First-principles data

Task: estimate the transition-state theory on r2SCAN+rVV10 (no better than guessing on published processes) result for the initial uptake of PCl3 with no inhibitor on Si(110), with one H on each top Si atom versus amorphous SiO2 with 4.1 OH per nm² (10 Pa precursor partial pressure) (remark: this method missed its lab check on sticking probabilities; first steps on ideal surfaces, not a film's selectivity; one patch of a glass that a learned potential made; the slab has a lower form; this approach missed its lab check on selectivity).
Answer: log10 of the uptake rate on H-terminated Si(110) over that on SiO2 (400 °C) -6.2, log10 of the uptake rate on H-terminated Si(110) over that on SiO2 (500 °C) -5.3 and log10 of the uptake rate on H-terminated Si(110) over that on SiO2 (600 °C) -4.6